Computed values

formula & symmetry & case & method & remark & result \\
\hline
C-type scandium oxide & - & N–Al defect pair (N$_\text{O}$–Al$_\text{Sc}$), charge +4, C1 symmetry, local vibrational mode: the 6th highest of 6 found about its light atoms & r2SCAN & its lab check passed, but had no case like this; may lie within the host's longitudinal optical band & harmonic ¹⁴N → ¹⁵N isotope shift for the defect N atom -2.2 cm-1 \\
gaseous c-C3F6 & - & name: hexafluorocyclopropane & binary-encounter-Bethe (BEB) theory on G0W0 levels//ωB97X-D3(BJ) & not checked against measurements & σ$_{ion}$ (total, electron impact, 200 eV) 10.4 Å²; σ$_{ion}$ (total, electron impact, 500 eV) 6.97 Å²; σ$_{ion}$ (total, electron impact, 1000 eV) 4.46 Å² \\
CH3I adsorbed on Ni/Si-terminated NiSi(010) (axes b < a < c) & - & - & r2SCAN+rVV10//rev-vdW-DF2 & the same calculation in rev-vdW-DF2 missed its lab check on binding energies & adsorption Gibbs free energy ΔG$_{ads}$(T, p) at T = 200 °C and p = 10 Pa, harmonic approximation 0.38 eV; adsorption Gibbs free energy ΔG$_{ads}$(T, p) at T = 300 °C and p = 10 Pa, harmonic approximation 0.60 eV; adsorption Gibbs free energy ΔG$_{ads}$(T, p) at T = 400 °C and p = 10 Pa, harmonic approximation 0.81 eV \\
Ta substitution for Al at the (112)[1$\bar{1}$0] symmetric tilt GB in CuAl$_2$ (θ phase) & - & solute on the most highly compressed Al site, 0.83 nm² of boundary per solute atom & r2SCAN & not checked against measurements & energy change on moving the solute from a substitutional site in bulk CuAl$_2$ to the segregation site 0.46 eV \\
surface reaction HCOOH_ads → COOH_ads + H_ads on Mo(110) with 4.5 × 10¹⁴ cm⁻² of preadsorbed N(CH$_3$)$_2$ & - & slab cell with a surface area of 1.12 nm² & rev-vdW-DF2 & the layer rearranges into a higher form than its reference, and a lower one may exist & transition-state C–H bond length for the bond being broken 1.38 Å; magnitude of the imaginary vibrational wavenumber at the saddle point, slab kept rigid 578 cm-1; total net Bader charge of the adsorbed species in the TS geometry -1.01 e; zero-point vibrational energy correction to the forward reaction barrier -0.13 eV \\
heavily Bi-doped ZnO (P6₃mc) at a doping level of 5.9×10²⁰ cm⁻³ (1.39% of Zn replaced) & - & neutral dopants on a regular lattice, r2SCAN cell of the dopant-free crystal, SOC off & r2SCAN & not checked against measurements & rigid-band E$_F$ − E$_{CBM}$ of the pure host at equal electron concentration 0.869 eV; rigid-band DOS at E$_F$ of the host at the same n-type carrier concentration 1.4e+21 per eV per cm³ \\
polar orthorhombic HfO$_2$ (space group 29) with cation-site Ba at 6.25% and compensating O vacancies on 3.12% of the O sublattice & - & (111) film, +2% biaxial strain, Hf$_{30}$Ba$_2$O$_{62}$ SQS cell, homogeneous polarization switching via Pbcm with O crossing the cation planes & PBEsol & the same calculation in r2SCAN+rVV10 missed its lab check; real films switch at far lower fields & intrinsic coercive field for forward switching, from the steepest slope of the energy path 16.0 MV/cm; backward-switching intrinsic E$_c$, from the steepest gradient of the energy–polarization path 16.3 MV/cm \\
monoclinic hafnium oxide & - & Rh at an interstitial site, charge +2, spin 1/2, about Ci symmetry, nucleus: O with 1 Rh at 2.00 Å and 3 Hf at 2.13 to 2.21 Å, 2.0 Å from the atom with the most spin, mean of 2 alike & HSE06 & - & ¹⁷O hyperfine coupling (A$_{xx}$ + A$_{yy}$ + A$_{zz}$)/3 -3.28 MHz; anisotropic ¹⁷O hyperfine coupling constant b (A∥ = a + 2b) -3.19 MHz; e²qQ/h for ¹⁷O -4.58 MHz; asymmetry of the EFG tensor 0.38; N↑ − N↓ in the atom's Voronoi cell 0.010 electrons; N$_p$↑ − N$_p$↓ in the atom's PAW sphere 0.005 electrons \\
heavily Hf-doped GaN (P6₃mc) at a doping level of 6.1×10²⁰ cm⁻³ (1.39% of Ga replaced) & - & neutral dopants on a regular lattice, r2SCAN cell of the dopant-free crystal, SOC off & LAK on r2SCAN geometries & not checked against measurements & E$_F$ − E$_C$ (undoped host with the same number of electrons in jellium) 0.931 eV \\
rutile TiO2 & P42/mnm & Hg on Ti's site, charge -1, spin 1/2, about Ci symmetry, nucleus: O with 2 Ti at 1.89 to 1.90 Å and 1 Hg at 2.11 Å, 2.11 Å from the atom with the most spin, mean of 2 alike & HSE06 & this charge is never the stable one & principal component of A(¹⁷O) with the smallest absolute value -29.1 MHz; ¹⁷O principal hyperfine coupling constant (middle by magnitude) -29.8 MHz; ¹⁷O A-tensor eigenvalue of largest magnitude -70.9 MHz; A$_{iso}$^core(¹⁷O) 11.7 MHz \\
added oxygen atom in amorphous W$_{39}$Si$_{23}$N$_{38}$ & - & mean of the model structures & r2SCAN & not checked against measurements; a most stable site has a host atom moved to another place, and a lower one may have been missed; a site's energy may be too low, if the glass itself settled; a cell of the glass isn't fully settled; the settled glass's own saddles weren't calculated, which makes the barrier unsure; a lower path may have been missed; a learned potential made the glass & zero-point shift in the diffusion activation energy -0.03 eV \\
PF3 adsorbed on Rh(100) & - & - & rev-vdW-DF2 & this method missed its lab check on binding energies & adsorption Gibbs free energy ΔG$_{ads}$(T, p) at T = 200 °C and p = 10 Pa, harmonic approximation -0.58 eV; adsorption Gibbs free energy ΔG$_{ads}$(T, p) at T = 300 °C and p = 10 Pa, harmonic approximation -0.34 eV; adsorption Gibbs free energy ΔG$_{ads}$(T, p) at T = 400 °C and p = 10 Pa, harmonic approximation -0.09 eV \\
a-InGaZnO (In:Ga:Zn = 1:3:6) & - & O atom (neighbours Ga at 1.90 Å (which has 4 O), Zn at 1.99 Å (4 O), Zn at 2.07 Å (4 O), Zn at 2.10 Å (4 O); 2.2 Å from the defect) at an O vacancy (charge +2; the missing O was bonded to 2 Ga and 1 Zn; nearest metals Ga at 2.0 Å, Zn at 2.5 Å, Zn at 3.1 Å, Ga at 3.2 Å and Zn at 3.4 Å), convolved with a 1 eV broadening function, energies calibrated on the observed peak of ZnO & r2SCAN with a full core hole & not checked against measurements; a learned potential made the glass; includes a lasting rearrangement of the glass & O K-edge absorption cross section at the 1st of 3 peaks 1.22 Mb; cross section at the 2nd of 3 maxima in the O K-edge NEXAFS 1.12 Mb; O K-edge XANES intensity at the top of peak 3 of 3 (as a cross section) 0.55 Mb \\
cubic ordered Ga$_{0.875}$Al$_{0.125}$As & F$\bar{4}$3m, No. 216 & Mg at an interstitial site, ordered structure, atoms exchanged with the bulk elements & HSE06 & a lower state may be missing; not checked against measurements & formation energy with the Fermi level at midgap 1.25 eV; thermodynamically stable charge state at E$_F$ = E$_{VBM}$ + E$_g$/2 2 e; formation energy (charge +2, Fermi level at VBM) -0.23 eV \\
gaseous RuCp(SiH3)(CO)2 & - & name: dicarbonyl(cyclopentadienyl)(silyl)ruthenium & G0W0@ωB97X-D3(BJ)//ωB97X-D3(BJ) & not checked against measurements & E$_B$ of occupied level 19 (numbered from the HOMO, degenerate levels grouped) 18.8 eV; E$_B$ of occupied level 20 (numbered from the HOMO, degenerate levels grouped) 23.3 eV; E$_B$ of occupied level 21 (numbered from the HOMO, degenerate levels grouped) 27.7 eV; E$_B$ of occupied level 22 (numbered from the HOMO, degenerate levels grouped) 34.2 eV \\
CpPtMe3/NH$_3$ thermal ALD of Pt on Pt(111) & - & doses: 10 Pa for 2 s then 100 Pa for 10 s, with 5 s purges & a mean-field microkinetic model on r2SCAN+rVV10//rev-vdW-DF2 (worse than guessing on published processes) & this model missed its lab check; the precursor already loosens a ligand as it lands; the model has no sink for the precursor's carbon, so any that stays limits growth; no growth of Pt, with solid C favoured; that may be false, as this functional puts deposition too far uphill & net growth per cycle (GPC) of Pt at 200 °C 0.00 atoms/nm²; net growth per cycle (GPC) of Pt at 300 °C 0.00 atoms/nm² \\
Ga$_2$O$_3$ in the amorphous state & - & O atom (bonded to 3 Ga; 3.63 Å from the defect) at interstitial H (charge +1; as a hydroxyl; nearest metals Ga at 2.4 Å, Ga at 2.5 Å, Ga at 2.7 Å, Ga at 3.0 Å and Ga at 3.5 Å) & r2SCAN & not checked against measurements; a learned potential made the glass; includes a lasting rearrangement of the glass; without the cell's charged background, about 0.2 eV higher per unit of positive charge; with the core hole its sign may differ & initial-state O 1s core-level binding energy shift relative to the O average in the defect-free film -0.12 eV; initial-state chemical shift of the O 1s XPS binding energy from the same atom's defect-free value -0.04 eV \\
amorphous In-Zn oxide (In:Zn = 1:5) & - & Zn atom (bonded to 4 O; 2.02 Å from the defect) at an O vacancy holding one H (charge +1; as H on metal; the missing O was bonded to 2 In and 2 Zn; nearest metals Zn at 2.0 Å, Zn at 2.0 Å, In at 2.2 Å, In at 2.9 Å and Zn at 3.2 Å) & LAK on r2SCAN geometries & such values missed their lab check; a learned potential made the glass & ⁶⁷Zn quadrupolar coupling constant C_Q 32.4 MHz \\
hexagonal lanthanum oxide & P$\bar{3}$m1, No. 164 & La-site Ge, net spin moment: 1 μB for charge -2, 0 μB for charge -3 & DD-r2SCAN + one-dimensional multiphonon theory with HSE06 coupling & one charge is never the lowest (negative U); it has rearranged away from the named sites; such values missed their lab check badly, and real capture can be far faster & electron capture cross section by direct multiphonon emission at 300 K for the defect in charge state -2 3e-18 cm² \\
4H-silicon carbide & - & vacancy–Sc defect pair (V$_\text{C}$–Sc$_\text{Si}$), C_h–Si_k site pair, total magnetization 0 μ_B (q = -1) and 1 μ_B (q = -2) & HSE06 & the spin is unsure; a lower electronic state was found; such barriers missed their lab check, and real ones can be far lower & classical electron-capture energy barrier from the crossing of the configuration-coordinate curves, initial charge -1 0.00 eV; Marcus-theory energy barrier to electron capture, initial charge -1 0.00 eV \\
a regular Si-Si bond near the interface of SiO2 on relaxed Si0.75Ge0.25(001) & - & 0.7 Å into the Si0.75Ge0.25 from interface 2, at a site bonded to 1 O + 3 Si & TASK & one site in one model; shallow levels aren't counted & defect charge q stable over the whole Si$_{0.75}$Ge$_{0.25}$ bandgap 0.00 e \\
Pd_Ti in a-TiSi & - & site average & RPBE on r2SCAN geometries & not checked against measurements; a learned potential made the glass; some hops differ from the host atom's; other atoms move most in some hops; sites were chosen for an easy hop of the host's atom & vacancy-mechanism activation energy referenced to Ti self-diffusion, ΔE$_m$ − E$_b$ with E$_b$ positive for attraction -0.52 eV \\
amorphous In-Ga-Zn oxide (In:Ga:Zn = 1:3:2) & - & O atom (bonded to 1 In and 2 Ga; 3.76 Å from the defect) at an O vacancy (charge 0; the missing O was bonded to 2 Ga and 1 Zn; nearest metals Ga at 1.5 Å, Ga at 1.6 Å, Zn at 1.9 Å, Ga at 3.5 Å and Zn at 3.5 Å) & LAK on r2SCAN geometries & such values missed their lab check; a learned potential made the glass & ¹⁷O NMR quadrupolar coupling parameter C_Q 4.76 MHz \\
wurtzite AlN & P63mc & Sc on Al's site next to a vacancy of N, charge -1, spin 1, about Cs symmetry, nucleus: Al with 4 N at 1.86 to 1.90 Å, 5.3 Å from the atom with the most spin, mean of 2 alike & DD-PBE0 on HSE06 geometries & - & ²⁷Al quadrupolar coupling constant 2.25 MHz; N↑ − N↓ in the atom's Voronoi cell 0.010 electrons \\